Within DFT (r2SCAN), a neutral cobalt-on-vanadium antisite defect (Co(V)) in V4Co3CaO12 [#204] (40-atom simulation cell) is found to have a mean outward displacement of first-shell atoms from the defect site of 0.004 angstrom and a maximum displacement of a host atom from its unrelaxed position of 0.083 angstrom. The neutral gallium vacancy (VGa) in GaCoRhNb [#119] (32-atom simulation cell) was studied in DFT (r2SCAN), where its mean outward displacement of first-shell atoms from the defect site equals -0.051 angstrom and its maximum displacement of a host atom from its unrelaxed position equals 0.189 angstrom. A neutral potassium-on-cesium antisite defect (KCs) in Cu3K2CsSb2 [#166] (32-atom simulation cell) was studied in DFT (r2SCAN), where its mean outward displacement of first-shell atoms from the defect site equals -0.061 angstrom and its maximum displacement of a host atom from its unrelaxed position equals 0.190 angstrom. Within DFT (r2SCAN), a neutral Se vacancy (next to 3 Cr) in Cr3GaHfSe8 [R3m] (26-atom cell) is found to have a mean outward displacement of first-shell atoms from the defect site of 0.095 angstrom and a maximum displacement of a host atom from its unrelaxed position of 0.095 angstrom.